Relaxed structures from a DFT study of Ti substituting for Al at the Σ7 (321)[-111] symmetric tilt grain boundary in CsCl-type RuAl

They can include metastable forms and reference structures, such as a clean host or a free molecule. Learned potentials proposed many of the starting structures, and made any amorphous part.

A periodic cell (Al89Ru90Ti), relaxed in r2SCAN with the first 24 atoms held:
180
Lattice="8.6113 -6.4441 0 6.889 6.4441 0 0 0 24.3946" pbc="T T T"
Ru 3.424 -1.049 1.202
Ru 8.591 -1.049 1.202
Ru 13.757 -1.049 1.202
Al 6.037 -1.088 1.291
Al 11.203 -1.088 1.291
Al 7.759 5.356 1.291
Al 5.936 -0.895 22.916
Al 11.103 -0.895 22.916
Al 7.659 5.549 22.916
Ru 3.324 -0.909 22.984
Ru 8.491 -0.909 22.984
Ru 13.658 -0.909 22.984
Al 4.276 -3.051 24.081
Al 9.443 -3.051 24.081
Al 5.999 3.393 24.081
Ru 6.864 -3.088 24.207
Ru 12.03 -3.088 24.207
Ru 8.586 3.356 24.207
Al 7.646 -5.486 24.324
Al 4.201 0.958 24.324
Al 9.368 0.958 24.324
Ru 1.652 1.001 24.379
Ru 6.818 1.001 24.379
Ru 11.985 1.001 24.379
Ru 8.756 -5.135 2.075
Ru 5.312 1.31 2.075
Ru 10.477 1.309 2.075
Al 2.761 1.304 2.184
Al 7.928 1.305 2.184
Al 13.094 1.305 2.182
Ru 5.097 -2.884 2.705
Ru 10.264 -2.885 2.705
Ru 6.819 3.56 2.705
Al 7.685 -2.851 2.76
Al 4.24 3.593 2.759
Al 9.407 3.592 2.759
Al 4.332 -0.551 3.631
Al 9.499 -0.55 3.633
Al 14.665 -0.552 3.631
Ru 1.737 -0.55 3.621
Ru 6.905 -0.549 3.621
Ru 12.071 -0.55 3.621
Ru 6.957 -4.668 4.456
Al 9.548 -4.679 4.485
Ru 3.514 1.776 4.459
Al 6.104 1.765 4.484
Ru 8.68 1.777 4.459
Al 11.269 1.764 4.483
Ru 3.451 -2.387 5.177
Al 6.019 -2.394 5.16
Ru 8.619 -2.387 5.178
Al 11.184 -2.395 5.161
Al 7.74 4.048 5.162
Ru 5.173 4.056 5.177
Al 2.614 -0.085 6.009
Ru 5.2 -0.084 6.01
Al 7.783 -0.085 6.012
Ru 10.366 -0.085 6.013
Al 12.948 -0.086 6.009
Ru 6.921 6.358 6.009
Al 7.82 -4.217 6.843
Ru 6.947 2.222 6.849
Ru 12.115 2.226 6.844
Ru 10.393 -4.221 6.851
Al 4.378 2.228 6.854
Al 9.543 2.225 6.856
Al 4.315 -1.923 7.563
Ru 6.905 -1.939 7.574
Al 9.482 -1.929 7.565
Ru 12.07 -1.94 7.574
Al 6.038 4.516 7.564
Ru 8.628 4.506 7.572
Al 0.893 0.359 8.392
Ru 3.483 0.384 8.395
Al 6.059 0.359 8.393
Ru 8.654 0.374 8.401
Al 11.236 0.372 8.389
Ru 13.824 0.38 8.39
Al 6.147 -3.744 9.243
Al 7.875 2.706 9.245
Ru 8.711 -3.75 9.266
Al 11.304 -3.732 9.261
Ru 5.272 2.692 9.277
Ru 10.445 2.699 9.271
Al 2.541 -1.489 9.897
Al 7.712 -1.503 9.911
Al 12.877 -1.481 9.891
Ru 5.148 -1.504 9.973
Ru 10.314 -1.482 9.973
Ru 6.864 4.942 9.976
Al 7.83 -5.556 10.715
Al 4.384 0.883 10.711
Al 9.561 0.913 10.715
Ru 1.82 0.91 10.775
Ru 6.996 0.917 10.776
Ru 12.171 0.914 10.787
Ti 9.506 -3.396 11.939
Al 6.075 3.063 11.899
Al 11.218 3.054 11.904
Ru 6.918 -3.355 12.018
Ru 3.462 3.07 12
Ru 8.639 3.084 12.007
Al 11.286 -0.958 12.132
Al 6.116 -0.945 12.124
Al 7.84 5.485 12.127
Ru 3.494 -0.999 12.175
Ru 8.68 -0.964 12.177
Ru 13.825 -1.009 12.18
Ru 1.758 1.03 13.409
Ru 12.097 1.045 13.402
Ru 6.921 1.051 13.399
Al 7.77 -5.363 13.485
Al 4.317 1.059 13.495
Al 9.487 1.092 13.492
Ru 5.038 -1.328 14.277
Ru 10.188 -1.308 14.282
Ru 6.752 5.129 14.277
Al 2.42 -1.31 14.384
Al 7.58 -1.317 14.377
Al 12.744 -1.301 14.39
Ru 8.671 -3.556 14.919
Al 11.249 -3.59 14.945
Ru 5.234 2.883 14.9
Ru 10.407 2.885 14.912
Al 6.095 -3.6 14.97
Al 7.818 2.85 14.965
Al 6.003 0.546 15.826
Ru 8.599 0.547 15.819
Ru 13.77 0.549 15.822
Al 0.839 0.554 15.83
Ru 3.432 0.556 15.824
Al 11.176 0.556 15.834
Al 4.232 -1.759 16.685
Ru 6.822 -1.774 16.663
Al 9.396 -1.765 16.689
Ru 11.986 -1.777 16.66
Al 5.954 4.679 16.685
Ru 8.544 4.671 16.659
Ru 10.328 -4.054 17.379
Al 7.758 -4.048 17.369
Al 4.316 2.399 17.361
Ru 6.88 2.387 17.376
Al 9.48 2.397 17.361
Ru 12.047 2.391 17.382
Ru 8.578 -6.357 18.213
Al 2.551 0.087 18.211
Ru 5.135 0.089 18.212
Al 7.719 0.088 18.21
Ru 10.3 0.088 18.211
Al 12.885 0.087 18.21
Ru 3.384 -2.219 19.05
Al 5.954 -2.222 19.055
Ru 8.55 -2.22 19.053
Al 11.12 -2.222 19.055
Ru 5.105 4.224 19.05
Al 7.676 4.22 19.051
Ru 6.871 -4.502 19.774
Al 9.461 -4.514 19.764
Ru 3.428 1.942 19.772
Al 6.017 1.931 19.764
Ru 8.594 1.943 19.772
Al 11.182 1.93 19.765
Ru 1.676 -0.374 20.595
Al 4.268 -0.356 20.597
Ru 6.843 -0.373 20.596
Al 9.436 -0.356 20.596
Ru 12.01 -0.374 20.596
Al 14.602 -0.356 20.596
Ru 5.053 -2.689 21.471
Al 7.623 -2.702 21.452
Ru 10.221 -2.69 21.471
Al 4.179 3.743 21.451
Al 9.346 3.742 21.451
Ru 6.776 3.756 21.47
Al 2.627 1.493 22.096
Al 7.793 1.495 22.097
Al 12.96 1.494 22.098
Ru 8.636 -4.941 22.178
Ru 5.191 1.504 22.178
Ru 10.357 1.504 22.178

A periodic cell (Al89Ru90Ti), relaxed in r2SCAN with the first 24 atoms held:
180
Lattice="8.6113 -6.4441 0 6.889 6.4441 0 0 0 24.3946" pbc="T T T"
Ru 3.424 -1.049 1.202
Ru 8.591 -1.049 1.202
Ru 13.757 -1.049 1.202
Al 6.037 -1.088 1.291
Al 11.203 -1.088 1.291
Al 7.759 5.356 1.291
Al 5.936 -0.895 22.916
Al 11.103 -0.895 22.916
Al 7.659 5.549 22.916
Ru 3.324 -0.909 22.984
Ru 8.491 -0.909 22.984
Ru 13.658 -0.909 22.984
Al 4.276 -3.051 24.081
Al 9.443 -3.051 24.081
Al 5.999 3.393 24.081
Ru 6.864 -3.088 24.207
Ru 12.03 -3.088 24.207
Ru 8.586 3.356 24.207
Al 7.646 -5.486 24.324
Al 4.201 0.958 24.324
Al 9.368 0.958 24.324
Ru 1.652 1.001 24.379
Ru 6.818 1.001 24.379
Ru 11.985 1.001 24.379
Ru 8.759 -5.136 2.074
Ru 5.316 1.308 2.075
Ru 10.482 1.308 2.074
Al 2.765 1.304 2.181
Al 7.931 1.304 2.184
Al 13.098 1.304 2.183
Ru 5.101 -2.886 2.703
Ru 10.27 -2.886 2.703
Ru 6.824 3.558 2.706
Al 7.69 -2.853 2.759
Al 4.245 3.591 2.758
Al 9.411 3.59 2.759
Ru 1.742 -0.552 3.617
Al 4.338 -0.553 3.633
Ru 6.909 -0.551 3.62
Al 9.504 -0.554 3.63
Ru 12.076 -0.552 3.62
Al 14.671 -0.552 3.629
Ru 6.964 -4.669 4.456
Al 9.555 -4.678 4.482
Ru 3.519 1.773 4.454
Al 6.109 1.762 4.486
Ru 8.687 1.773 4.459
Al 11.277 1.764 4.483
Ru 3.46 -2.39 5.176
Al 6.025 -2.396 5.16
Ru 8.628 -2.389 5.176
Al 11.194 -2.4 5.161
Al 7.751 4.047 5.165
Ru 5.184 4.057 5.173
Al 2.62 -0.092 5.996
Ru 5.206 -0.087 6.017
Al 7.791 -0.089 6.007
Ru 10.375 -0.087 6.009
Al 12.958 -0.087 6.006
Ru 6.933 6.36 6.006
Al 4.386 2.23 6.837
Ru 12.125 2.219 6.844
Al 7.833 -4.221 6.851
Ru 10.405 -4.229 6.851
Ru 6.956 2.218 6.85
Al 9.553 2.227 6.854
Al 4.328 -1.932 7.558
Ru 6.917 -1.945 7.572
Al 9.495 -1.932 7.564
Ru 12.086 -1.941 7.57
Al 6.06 4.523 7.551
Ru 8.646 4.509 7.58
Al 0.903 0.352 8.394
Ru 3.505 0.386 8.397
Al 6.085 0.353 8.394
Ru 8.665 0.371 8.394
Al 11.24 0.359 8.393
Ru 13.832 0.369 8.389
Al 6.169 -3.759 9.234
Al 11.315 -3.727 9.249
Al 7.893 2.705 9.242
Ru 8.733 -3.761 9.271
Ru 5.287 2.703 9.254
Ru 10.453 2.697 9.272
Al 2.561 -1.482 9.92
Al 7.728 -1.501 9.896
Al 12.878 -1.483 9.898
Ru 5.168 -1.525 9.969
Ru 10.321 -1.499 9.979
Ru 6.87 4.933 9.98
Al 7.834 -5.554 10.712
Ti 4.404 0.891 10.72
Al 9.588 0.894 10.714
Ru 1.824 0.916 10.788
Ru 7.034 0.912 10.773
Ru 12.181 0.916 10.781
Al 9.5 -3.376 11.904
Al 6.068 3.066 11.91
Al 11.23 3.057 11.875
Ru 6.92 -3.36 12.004
Ru 3.473 3.107 12.003
Ru 8.642 3.085 11.992
Al 6.134 -0.967 12.123
Al 11.286 -0.935 12.129
Al 7.842 5.478 12.132
Ru 3.514 -1 12.222
Ru 8.672 -0.982 12.181
Ru 13.832 -0.99 12.178
Ru 1.748 1.044 13.394
Ru 6.881 1.049 13.396
Ru 12.071 1.061 13.403
Al 7.745 -5.361 13.488
Al 4.289 1.107 13.524
Al 9.45 1.091 13.49
Ru 5.008 -1.305 14.274
Ru 10.18 -1.307 14.274
Ru 6.735 5.131 14.279
Al 2.387 -1.304 14.406
Al 7.563 -1.296 14.382
Al 12.73 -1.295 14.384
Ru 8.669 -3.555 14.901
Ru 5.223 2.899 14.926
Ru 10.391 2.886 14.909
Al 6.085 -3.586 14.959
Al 11.244 -3.586 14.964
Al 7.802 2.849 14.957
Al 0.824 0.558 15.829
Ru 3.416 0.555 15.833
Al 5.991 0.559 15.834
Ru 8.583 0.557 15.821
Al 11.156 0.554 15.831
Ru 13.753 0.557 15.821
Al 4.219 -1.76 16.687
Ru 6.81 -1.77 16.659
Al 9.386 -1.759 16.683
Ru 11.976 -1.769 16.662
Al 5.941 4.69 16.692
Ru 8.528 4.671 16.671
Ru 10.316 -4.05 17.379
Al 7.751 -4.041 17.359
Al 4.305 2.403 17.368
Ru 6.873 2.395 17.381
Al 9.473 2.399 17.362
Ru 12.039 2.393 17.378
Ru 8.569 -6.351 18.213
Al 2.541 0.091 18.217
Ru 5.125 0.09 18.214
Al 7.709 0.091 18.21
Ru 10.291 0.091 18.212
Al 12.876 0.091 18.211
Ru 3.376 -2.218 19.052
Al 5.947 -2.221 19.053
Ru 8.543 -2.217 19.051
Al 11.113 -2.22 19.055
Ru 5.098 4.228 19.055
Al 7.668 4.225 19.061
Ru 6.866 -4.498 19.772
Al 9.455 -4.51 19.765
Ru 3.421 1.946 19.774
Al 6.01 1.933 19.765
Ru 8.588 1.945 19.773
Al 11.177 1.933 19.764
Ru 1.672 -0.371 20.598
Al 4.264 -0.354 20.597
Ru 6.839 -0.372 20.596
Al 9.43 -0.354 20.596
Ru 12.005 -0.371 20.596
Al 14.598 -0.353 20.597
Ru 5.05 -2.688 21.471
Al 7.619 -2.7 21.452
Ru 10.216 -2.687 21.471
Al 4.174 3.744 21.453
Al 9.342 3.744 21.452
Ru 6.772 3.756 21.473
Al 2.624 1.496 22.098
Al 7.791 1.494 22.098
Al 12.958 1.495 22.097
Ru 8.633 -4.938 22.179
Ru 5.189 1.505 22.179
Ru 10.356 1.505 22.178

A periodic cell (Al89Ru90Ti), relaxed in r2SCAN with the first 24 atoms held:
180
Lattice="8.6113 -6.4441 0 6.889 6.4441 0 0 0 24.3946" pbc="T T T"
Ru 3.424 -1.049 1.202
Ru 8.591 -1.049 1.202
Ru 13.757 -1.049 1.202
Al 6.037 -1.088 1.291
Al 11.203 -1.088 1.291
Al 7.759 5.356 1.291
Al 5.936 -0.895 22.916
Al 11.103 -0.895 22.916
Al 7.659 5.549 22.916
Ru 3.324 -0.909 22.984
Ru 8.491 -0.909 22.984
Ru 13.658 -0.909 22.984
Al 4.276 -3.051 24.081
Al 9.443 -3.051 24.081
Al 5.999 3.393 24.081
Ru 6.864 -3.088 24.207
Ru 12.03 -3.088 24.207
Ru 8.586 3.356 24.207
Al 7.646 -5.486 24.324
Al 4.201 0.958 24.324
Al 9.368 0.958 24.324
Ru 1.652 1.001 24.379
Ru 6.818 1.001 24.379
Ru 11.985 1.001 24.379
Ru 8.753 -5.138 2.07
Ru 5.313 1.308 2.074
Ru 10.478 1.309 2.075
Al 2.761 1.305 2.183
Al 7.929 1.305 2.183
Al 13.094 1.305 2.182
Ru 5.098 -2.885 2.705
Ru 10.267 -2.882 2.703
Ru 6.82 3.56 2.705
Al 7.688 -2.851 2.757
Al 4.243 3.591 2.762
Al 9.409 3.592 2.76
Ru 1.739 -0.552 3.619
Al 4.332 -0.552 3.633
Al 9.501 -0.552 3.635
Ru 12.072 -0.55 3.62
Al 14.666 -0.553 3.635
Ru 6.906 -0.55 3.62
Ru 6.959 -4.663 4.454
Al 9.541 -4.683 4.462
Ru 3.511 1.775 4.46
Al 6.105 1.765 4.484
Ru 8.68 1.775 4.458
Al 11.27 1.761 4.483
Ru 3.453 -2.391 5.176
Al 6.019 -2.394 5.161
Ru 8.621 -2.389 5.181
Al 11.185 -2.394 5.155
Al 7.741 4.049 5.163
Ru 5.172 4.055 5.182
Al 2.619 -0.093 6.007
Ru 5.2 -0.084 6.013
Al 7.782 -0.085 6.011
Ru 10.369 -0.09 6.018
Al 12.961 -0.073 5.999
Ru 6.929 6.361 6.013
Ru 10.39 -4.229 6.824
Ru 6.946 2.221 6.85
Ru 12.116 2.219 6.842
Al 7.818 -4.221 6.85
Al 4.375 2.226 6.858
Al 9.543 2.225 6.853
Al 4.325 -1.942 7.56
Ru 6.91 -1.943 7.572
Al 9.491 -1.942 7.574
Ru 12.088 -1.92 7.563
Al 6.051 4.519 7.564
Ru 8.633 4.505 7.574
Al 0.905 0.369 8.402
Ru 3.501 0.36 8.395
Al 6.075 0.357 8.395
Ru 8.665 0.373 8.397
Al 11.239 0.373 8.396
Ru 13.828 0.376 8.397
Al 6.126 -3.742 9.246
Ti 11.27 -3.746 9.23
Al 7.881 2.703 9.248
Ru 8.681 -3.753 9.277
Ru 5.284 2.698 9.275
Ru 10.44 2.693 9.273
Al 2.54 -1.5 9.903
Al 7.701 -1.486 9.898
Al 12.882 -1.479 9.905
Ru 5.141 -1.497 9.98
Ru 10.311 -1.469 9.984
Ru 6.87 4.943 9.984
Al 7.84 -5.553 10.726
Al 4.408 0.898 10.727
Al 9.558 0.915 10.731
Ru 1.849 0.887 10.801
Ru 7.006 0.915 10.784
Ru 12.17 0.91 10.789
Al 9.513 -3.391 11.844
Al 6.065 3.059 11.902
Al 11.234 3.061 11.882
Ru 6.925 -3.351 12.006
Ru 3.478 3.102 12.02
Ru 8.644 3.091 12.017
Al 6.128 -0.955 12.129
Al 11.293 -0.948 12.137
Al 7.838 5.477 12.145
Ru 3.506 -0.994 12.184
Ru 8.68 -1 12.177
Ru 13.838 -0.994 12.187
Ru 6.913 1.047 13.404
Ru 1.735 1.052 13.413
Ru 12.079 1.055 13.406
Al 7.741 -5.36 13.496
Al 4.297 1.09 13.493
Al 9.467 1.08 13.496
Ru 5.019 -1.307 14.276
Ru 10.188 -1.313 14.279
Ru 6.742 5.129 14.29
Al 2.404 -1.303 14.387
Al 7.573 -1.301 14.385
Al 12.739 -1.302 14.388
Ru 8.681 -3.558 14.908
Ru 5.239 2.886 14.912
Ru 10.404 2.886 14.907
Al 6.094 -3.588 14.965
Al 11.262 -3.591 14.965
Al 7.818 2.85 14.963
Al 0.832 0.551 15.839
Ru 3.428 0.551 15.823
Al 6 0.553 15.833
Ru 8.595 0.551 15.825
Al 11.166 0.552 15.834
Ru 13.761 0.553 15.826
Al 4.229 -1.762 16.687
Ru 6.819 -1.772 16.662
Al 9.395 -1.761 16.688
Ru 11.986 -1.772 16.663
Al 5.95 4.683 16.693
Ru 8.542 4.67 16.663
Ru 10.324 -4.052 17.38
Al 7.758 -4.044 17.362
Al 4.313 2.398 17.363
Ru 6.88 2.391 17.381
Al 9.481 2.398 17.363
Ru 12.046 2.391 17.38
Ru 8.575 -6.354 18.216
Al 2.549 0.089 18.212
Ru 5.13 0.089 18.213
Al 7.715 0.089 18.213
Ru 10.297 0.089 18.214
Al 12.882 0.089 18.214
Ru 3.381 -2.219 19.052
Al 5.952 -2.221 19.055
Ru 8.548 -2.219 19.052
Al 11.118 -2.221 19.056
Ru 5.103 4.225 19.054
Al 7.674 4.222 19.056
Ru 6.87 -4.5 19.773
Al 9.459 -4.512 19.766
Ru 3.425 1.944 19.773
Al 6.015 1.931 19.765
Ru 8.592 1.944 19.773
Al 11.182 1.932 19.765
Ru 1.675 -0.373 20.597
Al 4.267 -0.355 20.597
Ru 6.841 -0.372 20.597
Al 9.433 -0.356 20.597
Ru 12.008 -0.372 20.597
Al 14.6 -0.355 20.598
Ru 5.052 -2.688 21.471
Al 7.622 -2.701 21.452
Ru 10.219 -2.688 21.472
Al 4.177 3.743 21.453
Al 9.344 3.743 21.453
Ru 6.774 3.756 21.472
Al 2.626 1.494 22.098
Al 7.793 1.495 22.098
Al 12.96 1.495 22.098
Ru 8.635 -4.94 22.178
Ru 5.19 1.504 22.178
Ru 10.358 1.504 22.179

A periodic cell (Al89Ru90Ti), relaxed in r2SCAN with the first 24 atoms held:
180
Lattice="8.6113 -6.4441 0 6.889 6.4441 0 0 0 24.3946" pbc="T T T"
Ru 3.424 -1.049 1.202
Ru 8.591 -1.049 1.202
Ru 13.757 -1.049 1.202
Al 6.037 -1.088 1.291
Al 11.203 -1.088 1.291
Al 7.759 5.356 1.291
Al 5.936 -0.895 22.916
Al 11.103 -0.895 22.916
Al 7.659 5.549 22.916
Ru 3.324 -0.909 22.984
Ru 8.491 -0.909 22.984
Ru 13.658 -0.909 22.984
Al 4.276 -3.051 24.081
Al 9.443 -3.051 24.081
Al 5.999 3.393 24.081
Ru 6.864 -3.088 24.207
Ru 12.03 -3.088 24.207
Ru 8.586 3.356 24.207
Al 7.646 -5.486 24.324
Al 4.201 0.958 24.324
Al 9.368 0.958 24.324
Ru 1.652 1.001 24.379
Ru 6.818 1.001 24.379
Ru 11.985 1.001 24.379
Ru 8.756 -5.133 2.075
Ru 5.311 1.311 2.075
Ru 10.479 1.311 2.075
Al 2.76 1.306 2.183
Al 7.928 1.307 2.183
Al 13.095 1.307 2.184
Ru 5.096 -2.882 2.706
Ru 10.262 -2.882 2.705
Ru 6.817 3.562 2.705
Al 7.684 -2.85 2.76
Al 4.239 3.594 2.759
Al 9.406 3.594 2.759
Ru 1.736 -0.547 3.621
Al 4.331 -0.548 3.632
Ru 6.903 -0.547 3.621
Al 9.497 -0.548 3.632
Ru 12.069 -0.546 3.621
Al 14.664 -0.548 3.631
Ru 6.957 -4.663 4.461
Al 9.548 -4.675 4.484
Ru 3.512 1.78 4.459
Al 6.102 1.768 4.485
Ru 8.679 1.78 4.46
Al 11.27 1.769 4.486
Ru 3.449 -2.384 5.177
Al 6.015 -2.392 5.161
Ru 8.616 -2.385 5.178
Al 11.182 -2.391 5.159
Ru 5.171 4.06 5.175
Al 7.738 4.053 5.159
Al 2.615 -0.079 6.009
Ru 5.199 -0.081 6.011
Al 7.781 -0.081 6.009
Ru 10.365 -0.08 6.011
Al 12.948 -0.079 6.008
Ru 6.92 6.365 6.008
Ru 10.392 -4.215 6.85
Ru 6.949 2.227 6.848
Al 7.824 -4.211 6.861
Al 4.377 2.231 6.854
Al 9.545 2.231 6.857
Ru 12.116 2.228 6.852
Al 4.313 -1.921 7.559
Ru 6.903 -1.934 7.572
Al 9.479 -1.921 7.559
Ru 12.07 -1.932 7.568
Al 6.035 4.524 7.554
Ru 8.626 4.511 7.57
Al 0.891 0.367 8.388
Ru 3.485 0.383 8.396
Al 6.059 0.367 8.393
Ru 8.652 0.383 8.395
Al 11.223 0.365 8.396
Ru 13.818 0.385 8.395
Al 11.327 -3.73 9.245
Al 7.88 2.712 9.248
Al 6.157 -3.729 9.253
Ru 8.731 -3.738 9.287
Ru 5.284 2.704 9.271
Ru 10.448 2.705 9.278
Al 2.523 -1.476 9.895
Al 7.689 -1.478 9.896
Al 12.858 -1.479 9.89
Ru 5.127 -1.49 9.975
Ru 10.292 -1.498 9.977
Ru 6.85 4.951 9.962
Al 7.824 -5.532 10.716
Al 4.381 0.916 10.712
Al 9.553 0.911 10.713
Ru 1.816 0.939 10.776
Ru 6.996 0.927 10.78
Ru 12.162 0.927 10.781
Al 6.058 3.061 11.923
Al 11.221 3.063 11.93
Al 9.504 -3.38 12.027
Ru 6.909 -3.347 12.036
Ru 3.474 3.096 12.017
Ru 8.633 3.097 12.021
Al 11.288 -0.953 12.117
Al 6.118 -0.943 12.12
Al 7.834 5.484 12.104
Ru 3.502 -0.983 12.165
Ru 8.667 -0.98 12.166
Ru 13.833 -0.99 12.158
Ru 1.765 1.01 13.39
Ru 6.92 1.048 13.404
Ru 12.08 1.04 13.398
Al 7.751 -5.382 13.48
Al 4.327 1.074 13.476
Al 9.473 1.085 13.48
Ru 5.024 -1.324 14.268
Ru 10.202 -1.289 14.265
Ru 6.758 5.115 14.263
Al 2.413 -1.332 14.37
Al 7.578 -1.31 14.372
Al 12.759 -1.295 14.374
Ru 8.634 -3.575 14.896
Ru 5.233 2.882 14.904
Ru 10.397 2.873 14.91
Al 6.067 -3.601 14.963
Ti 11.201 -3.6 14.969
Al 7.819 2.843 14.967
Al 0.838 0.545 15.821
Ru 3.439 0.532 15.816
Al 6.011 0.541 15.827
Ru 8.602 0.542 15.822
Ru 13.769 0.546 15.82
Al 11.176 0.555 15.829
Al 4.24 -1.781 16.685
Ru 6.826 -1.781 16.653
Al 9.409 -1.783 16.664
Ru 12.004 -1.758 16.668
Al 5.966 4.679 16.681
Ru 8.55 4.665 16.656
Al 7.753 -4.052 17.364
Ru 10.322 -4.065 17.388
Al 4.309 2.396 17.356
Ru 6.875 2.384 17.377
Al 9.478 2.392 17.363
Ru 12.046 2.383 17.383
Ru 8.582 -6.357 18.209
Al 2.552 0.077 18.211
Ru 5.13 0.087 18.207
Al 7.715 0.083 18.208
Ru 10.3 0.079 18.204
Al 12.894 0.096 18.22
Ru 8.554 -2.224 19.042
Ru 5.104 4.221 19.046
Al 7.677 4.219 19.049
Ru 3.385 -2.225 19.05
Al 5.955 -2.223 19.05
Al 11.121 -2.225 19.056
Ru 6.872 -4.499 19.776
Al 9.454 -4.518 19.781
Ru 3.424 1.938 19.769
Al 6.016 1.929 19.766
Ru 8.592 1.939 19.772
Al 11.181 1.924 19.764
Ru 1.676 -0.377 20.596
Al 4.267 -0.359 20.595
Ru 6.843 -0.376 20.595
Al 9.436 -0.36 20.592
Ru 12.01 -0.376 20.596
Al 14.602 -0.359 20.593
Al 4.181 3.74 21.448
Al 9.346 3.741 21.45
Ru 5.054 -2.69 21.47
Al 7.626 -2.701 21.45
Ru 10.222 -2.689 21.472
Ru 6.777 3.754 21.471
Al 2.626 1.493 22.096
Al 7.793 1.493 22.097
Al 12.959 1.493 22.098
Ru 8.634 -4.943 22.181
Ru 5.191 1.502 22.178
Ru 10.357 1.503 22.178
